DFT results

According to DD-r2SCANH+SOC, a neutral native Se interstitial (Seᵢ) in orthorhombic Pb₅S₃SeTe (Imm2) (30-atom cell) has a calculated max. energy gap near EF of 0.539 eV and a calculated energy separation between the highest filled and lowest empty states of 0.539 eV.

According to WC, the orthorhombic K₃F₂Br(100) surface (Immm) (6.4 Å film) has a calculated bandgap of 3.5 eV.

At the HSEsol level, a Co dopant on a Mn site (Co(Mn)) in rhombohedral Zr₂TiMnS₆ (R3) (1 in 4) (remark: doubtful) shows a net μ_spin per cell of 10 μ_B and a maximum local spin moment of 4.297 μ_B.

According to rVV10, the orthorhombic Ti₃Rh(001) surface (Cmcm) (17.5 Å film) has a mean density of states in a window of roughly ±0.2 eV centred on EF of 1.162 states/eV per atom.

According to PBEsol+DMFT, the rhombohedral MnFe₄(0001) surface (R-3m) (4.0 Å film) has a largest long-lived d-shell local moment in the paramagnetic state of 2.724 μ_B and a largest instantaneous d-shell moment m_inst of 3.119 μ_B.

At the r2SCAN level, hexagonal MgScNi (P-62m) shows a lattice parameter a of 7.021 Å, a c of 3.691 Å, a calculated density of 4.045 g/cm^3, an average nearest-neighbor distance of 2.666 Å and a shortest nearest-neighbor distance of 2.551 Å.

At the r2SCAN level, Zn2Cr3O8 (C2/m) shows a lattice parameter a of 10.13 Å, a length of lattice vector b of 5.822 Å, a c of 4.965 Å, a calculated density of 5.036 g/cm^3, an average nearest-neighbor distance of 1.889 Å and a β angle of the conventional unit cell of 110.9 deg.

According to r2SCAN, the tetragonal Hf₄GeSi(101) surface (P4/mcc) (6.1 Å film) has a specific surface energy of 2.2 J m⁻².

At the HSE06 level, the monoclinic Pd₄Au₃Sn₂(010) surface (C2/m) (4.1 Å film) shows a calculated bandgap of 0.0 eV.

According to HSE06, orthorhombic MgB₄ (Pnma) has a calculated max. energy gap near EF of 0.705 eV and a calculated energy separation between the highest filled and lowest empty states of 0.705 eV.

At the r2SCAN level, the tetragonal VFe₂Pt₃(110) surface (P4/mmm) (7.6 Å film) (remark: doubtful) shows a net spin moment of 1.2 μB/atom.

At the mBEEF level, Ga substituting for Si (site 1 of 2) in Hf2MoPtSi2 (Pmc21) (1 in 8) shows a mean density of states in a window of roughly ±0.4 eV centred on EF of 0.610 states/eV per atom.

According to PBEsol, orthorhombic HfTiNi₂Si₂ (Pmn2₁) has a mean density of states in a window of roughly ±0.4 eV centred on EF of 0.480 states/eV per atom.

According to r2SCAN+SOC, HfZr3N2 (P-3m1) has a mean density of states in a window of roughly ±0.4 eV centred on EF of 0.668 states/eV per atom.

According to rVV10, an Al dopant on a Sn site (Al(Sn)) (site 3 of 3) in monoclinic TiSn₃S₄Se₄ (Pm) (1 in 6) has a mean density of states in a window of roughly ±0.4 eV centred on EF of 0.430 states/eV per atom.

At the LDA level, the (11-20) surface of RuPt (P-6m2) (6.9 Å film) (remark: doubtful: it includes the strain energy of another functional's geometry) shows a specific surface energy of 2.8 J m⁻².